DFT results

| compound | symmetry | system | functional | remark | D(E) averaged from about 0.2 eV below to about 0.2 eV above EF [states/eV per atom] |
|---|---|---|---|---|---|
| orthorhombic SrCuO2 | Cmcm, no. 63 | (010)-plane biaxial strain: -3% | PBEsol | doubtful: a missing or small moment may come from starting with too little spin, or none | 0.175 |